Compound & Space group & Theory & Work function φ [eV] \\
\hline
A15 Ti3Au(100) slab & - & r²SCAN+rVV10 & 3.9 \\
L21 Co2VAl(110) slab & - & r2SCAN meta-GGA & 4.8 \\
tetragonal Ta2Si(312) slab & I4/mcm, no. 140 & r2SCAN meta-GGA & 4.2 \\
rhombohedral Ti8C2N3(01-15) slab & R-3m, no. 166 & r2SCAN meta-GGA & 3.4 \\